First-principles data

Ba4Ge3O10 [I4/mmm], ε_[110] = +1.5%, uniaxial
functional: rigid-ion Morse (force field)
remark: without LO-TO splitting
top zone-centre optical mode: 712 cm^-1